With r2SCAN with HSE06's shift, we obtain for AlYHfOx glass (Al:Y:Hf = 51:31:18) (remark: a learned potential made the glass) a calculated optical band gap (Tauc) of 5.78 eV and a refractive index at 633 nm of 1.865.

Calculations on TaHfZrTiOx glass (Ta:Hf:Zr:Ti = 36:22:22:20) with r2SCAN with HSE06's shift (remark: a learned potential made the glass) yield a calculated optical band gap (Tauc) of 4.48 eV and a refractive index at 633 nm of 2.165.

Calculations on amorphous Co67Ta19Nb14 with r2SCAN (remark: a learned potential made the glass) yield a gravimetric density of 11.06 g cm⁻³, a mean coordination of 12.4, a mean bond distance of 2.653 angstrom and a formation energy of 0.0424 eV atom⁻¹.

Calculations on amorphous Zn62Sn21Al17 oxide with r2SCAN+rVV10 (remark: a learned potential made the glass) yield a gravimetric density of 5.399 g cm⁻³, a Young's modulus E of 108 GPa, a mean cation coordination number of 4.62, a mean bond distance of 1.974 angstrom and a formation energy of -1.92 eV atom⁻¹.